Q: What does DFT (r2SCAN) give for Bi2MgO4 (C2/m, No. 12)?
A: The static ε_r is 27.6.